When a C atom (bonded to H and 2 C) of intact adsorbed acetylacetone (enol) on clean (110)-oriented GaAs surface (θ = 0.74 nm⁻²) is calculated with r²SCAN ΔSCF on r²SCAN+rVV10 geometries (remark: not checked against measurements; less sure, as electrons probably drifted into a level that the hole pulls down), the core-level C 1s binding-energy shift (relative to C bonded to H and 2 C in gaseous Hacac) is -0.09 eV and the final-state (screening) part of the C 1s shift (relative to C bonded to H and 2 C in gaseous Hacac) is -1.60 eV.
We ran HSE06 ΔSCF on r²SCAN+rVV10 geometries on a C atom (in a molecule with no bond to the surface; bonded to 3 C) of intact adsorbed benzaldehyde on α-cristobalite SiO$_2$(101) surface with 4.9 single silanol groups per nm² (θ = 0.61 nm⁻²) (remark: not checked against measurements) and found that its core-level C 1s binding-energy shift (relative to C bonded to 3 C in gaseous benzaldehyde) is 0.04 eV.
We ran PBEsol ΔSCF on r²SCAN+rVV10 geometries on a C atom (in C4HF5, which has no bond to the surface; bonded to H and 2 C) of reacted hexafluorobutadiene (split into C4HF5 (with H from the slab, with no bond to the surface) and HF (with H from the slab, with no bond to the surface)) on O-terminated TiN(111) (1 ML of O on the sites of the next N layer, with H on one third of the O atoms) (θ = 1.08 nm⁻²) (remark: not checked against measurements; an idealized termination; other products may be lower; a charge-transfer final state, so the main line may lie higher) and found that its core-level C 1s binding-energy shift (relative to C bonded to 2 C and F in gaseous C4F6, after adding the adsorbate-free surface's work function) is -5.63 eV.
We ran PBEsol ΔSCF on r²SCAN+rVV10 geometries on a C atom (bonded to 3 H and In; C-In 2.18 Å; one of 2 alike) of intact adsorbed InMe3 on p(2×1)-O/Mo(110) (0.5 ML, threefold hollow) (θ = 0.89 nm⁻²) (remark: not checked against measurements; at best metastable, as a reacted form is lower) and found that its core-level C 1s binding-energy shift (relative to C bonded to 3 H and In in gaseous InMe3, after adding the adsorbate-free surface's work function) is -1.50 eV.
We ran r²SCAN ΔSCF on r²SCAN+rVV10 geometries on a C atom (bonded to 3 H and Si; one of 3 alike) of intact adsorbed SiMe3(OH) on clean Ru(0001) surface (θ = 0.99 nm⁻²) (remark: not checked against measurements) and found that its core-level C 1s binding-energy shift (relative to C bonded to 3 H and Si in gaseous SiMe3(OH), after adding the adsorbate-free surface's work function) is -0.75 eV, its initial-state part of the C 1s shift (relative to C bonded to 3 H and Si in gaseous SiMe3(OH), after adding the adsorbate-free surface's work function) is 1.31 eV and its final-state (screening) part of the C 1s shift (relative to C bonded to 3 H and Si in gaseous SiMe3(OH), after adding the adsorbate-free surface's work function) is -2.06 eV.
When a C atom (in C4H12NSi; bonded to 3 H and Si; one of 2 alike) of the adsorbed product of the step O-H* + SiMe2(NMe2)2 → O-SiMe2(NMe2)* + HNMe2 on (0001)-oriented α-Al$_2$O$_3$ with its surface hydroxylated to 15.3 bridging OH per nm² (θ = 0.73 nm⁻²) is calculated with HSE06 ΔSCF on r²SCAN+rVV10 geometries (remark: not checked against measurements; the product may have lower forms), the core-level C 1s binding-energy shift (relative to C bonded to 3 H and Si in gaseous SiMe2(NMe2)2) is -0.92 eV.
We ran r²SCAN ΔSCF on r²SCAN+rVV10 geometries on a C atom (in C7H10Pt; bonded to 3 H and C) of reacted Pt(MeCp)Me3 (split into C7H10Pt (on Co) and 2 × CH3 (on Co)) on bare Co(0001) (coverage 1.19 per nm²) (remark: not checked against measurements; other products may be lower; the hole is probably overscreened in this small cell; a charge-transfer final state, so the main line may lie higher) and found that its core-level C 1s binding-energy shift (relative to C bonded to 3 H and C in gaseous Pt(MeCp)Me3, after adding the adsorbate-free surface's work function) is -0.62 eV and its final-state (screening) part of the C 1s shift (relative to C bonded to 3 H and C in gaseous Pt(MeCp)Me3, after adding the adsorbate-free surface's work function) is -1.66 eV.
When a C atom (bonded to 3 H and N; one of 4 alike) of intact adsorbed SiMe2(NMe2)2 on OH-terminated m-HfO$_2$($\bar{1}$11) (terminal OH: 2.3 nm⁻², bridging OH: 2.3 nm⁻²) (θ = 0.76 nm⁻²) is calculated with r²SCAN ΔSCF on r²SCAN+rVV10 geometries (remark: not checked against measurements), the core-level C 1s binding-energy shift (relative to C bonded to 3 H and N in gaseous SiMe2(NMe2)2) is -0.52 eV, the initial-state part of the C 1s shift (relative to C bonded to 3 H and N in gaseous SiMe2(NMe2)2) is 0.72 eV and the final-state (screening) part of the C 1s shift (relative to C bonded to 3 H and N in gaseous SiMe2(NMe2)2) is -1.24 eV.
We ran PBEsol ΔSCF on r²SCAN+rVV10 geometries on a C atom (bonded to F, and to O and Ir of the surface) of intact adsorbed CF on Ir(111)-(2×2)-O (θ = 1/4, fcc sites) (θ = 0.98 nm⁻²) (remark: not checked against measurements; at best metastable, as a reacted form is lower; a bond of the surface opens) and found that its core-level C 1s binding-energy shift (relative to C bonded to 4 H in gaseous CH4, after adding the adsorbate-free surface's work function) is 2.11 eV.
When a C atom (bonded to 3 H and C; C-C 1.52 Å) of intact adsorbed AlMe2(OiPr) on bare amorphous InGaZnO4 (coverage 0.86 per nm²) is calculated with HSE06 ΔSCF on r²SCAN+rVV10 geometries (remark: not checked against measurements; one small patch, and a learned potential made the glass), the core-level C 1s binding-energy shift (relative to C bonded to 3 H and C in gaseous AlMe2(OiPr)) is -0.24 eV.
When a C atom (in C9H17HfN2; bonded to 3 H and N; one of 4 alike) of the adsorbed product of the step Si-H* + HfCp(NMe2)3 → Si-Hf(C5H5)(NMe2)2* + HNMe2 on dimerized Si(100) (2×1) with a monolayer of H, one on each dimer atom (θ = 0.85 nm⁻²) is calculated with HSE06 ΔSCF on r²SCAN+rVV10 geometries (remark: not checked against measurements; the product may have lower forms), the core-level C 1s binding-energy shift (relative to C bonded to 3 H and N in gaseous HfCp(NMe2)3) is -0.05 eV.
When a C atom (in C2H5S; bonded to 3 H and C) of reacted EtSH (split into C2H5S (on Al) and H (on N)) on clean (10$\bar{1}$0)-oriented AlN surface (θ = 1.08 nm⁻²) is calculated with PBEsol ΔSCF on r²SCAN+rVV10 geometries (remark: not checked against measurements; other products may be lower), the core-level C 1s binding-energy shift (relative to C bonded to 3 H and C in gaseous EtSH) is -1.31 eV.